First-principles data

## bare Ge(100), with buckled dimers (p(2×2)), Si atom (in Cl5Si2; bonded to 3 Cl and Si) of reacted Si2Cl6 (split into Cl5Si2 (on Ge) and Cl (on Ge)), coverage 0.78 per nm²
r2SCAN ΔSCF on r2SCAN+rVV10 geometries results
remark: its lab check passed, but had no case like this; other products may be lower
Si 2p3/2 BE (vs. E_vac of the adsorbate-free surface, one-point calibration to experiment): 107.58 eV

## fluorine-terminated m-HfO2(001) with a bridging F density of 7.6 nm⁻², Si atom (in Cl3Si; bonded to 3 Cl, and to O of the surface) of reacted SiCl4 (split into Cl3Si (on Hf and O) and Cl (on Hf)), θ = 0.95 nm⁻²
HSE06 ΔSCF on r2SCAN+rVV10 geometries results
remark: its lab check passed, but had no case like this; one of several forms of this termination; the surface is metastable, as it has a lower form; other products may be lower
Si 2p3/2 BE (vs. E_vac of the adsorbate-free surface, one-point calibration to experiment): 109.29 eV

## OH-terminated amorphous SiO2 (4.1 OH nm⁻²), Si atom (in CH4Si; bonded to H and C, and to 2 O of the surface) of the adsorbed product of the step O-H* + O-SiH2Me* → (O)2SiHMe* + H2 (earlier: SiH3Me binds at O-H and loses H as H2), θ = 0.69 nm⁻²
HSE06 ΔSCF on r2SCAN+rVV10 geometries results
remark: its lab check passed, but had no case like this; one small patch, and a learned potential made the glass; the surface is metastable, as it has a lower form; the product may have lower forms
Si 2p3/2 BE (vs. E_vac of the adsorbate-free surface, one-point calibration to experiment): 107.96 eV
Si 2p3/2 chemical shift referenced to the substrate's own Si 2p3/2 line: -0.95 eV

## (2×1)-reconstructed Si0.5Ge0.5(100) with each dimer atom capped by a single H, surface Si atom (bonded to 2 Si and Ge, and to Al of the adsorbate; 0.1 Å below the adsorbate-free surface's top heavy atom) beside the adsorbed product of the step Si-H* + AlCl3 → Si-AlCl2* + HCl, θ = 0.82 nm⁻²
HSE06 ΔSCF on r2SCAN+rVV10 geometries results
remark: its lab check passed, but had no case like this; one random arrangement of the alloy; the product may have lower forms
Si 2p3/2 BE (vs. E_vac of the adsorbate-free surface, one-point calibration to experiment): 103.96 eV
Si 2p3/2 chemical shift referenced to the substrate's own Si 2p3/2 line: -0.05 eV

## β-Si3N4(0001) slab terminated by 6.0 NH2 and 6.0 NH per square nanometer of surface, Si atom (in Cl4Si2; bonded to 3 Cl and Si) of the adsorbed product of the step N-Si(SiCl3)Cl2* + H → N-Si(SiCl3)Cl* + HCl (earlier: Si2Cl6 binds at N-H and loses Cl as HCl; SiCl3 = trichlorosilyl), θ = 0.67 nm⁻²
PBEsol ΔSCF on r2SCAN+rVV10 geometries results
remark: its lab check passed, but had no case like this; the product may have lower forms
Si 2p3/2 BE (vs. E_vac of the adsorbate-free surface, one-point calibration to experiment): 106.81 eV
Si 2p3/2 chemical shift referenced to the substrate's own Si 2p3/2 line: 2.26 eV

## clean Si(111)-(2×2) adatom–rest-atom surface, surface Si atom (bonded to 3 Si, and to Hf of the adsorbate; 1.0 Å below the adsorbate-free surface's top heavy atom) beside intact adsorbed HfCl4, θ = 0.65 nm⁻²
PBEsol ΔSCF on r2SCAN+rVV10 geometries results
remark: its lab check passed, but had no case like this; the real surface's full reconstruction is left out; partly dissociated, with a bond stretched by over 18%; at best metastable, as a reacted form is lower
Si 2p3/2 BE (vs. E_vac of the adsorbate-free surface, one-point calibration to experiment): 103.96 eV
Si 2p3/2 chemical shift referenced to the substrate's own Si 2p3/2 line: -0.27 eV